Calculations on N on S's site in 3R-MoSeS (R3m) (in the growth that favours it most) with r2SCAN+rVV10 with HSE06 band edges yield a defect formation energy E^f for a mid-gap Fermi level of 1.16 eV.
With r2SCAN with HSE06 band edges, we obtain for the I_{Se} defect in Ba₂B₄Se₁₃ (P2₁/c, #14) (site 4e at 0.46 0.23 0.94) a FWHM at 300 K of the luminescence from electron capture by a centre of charge 0 of 0.46 eV.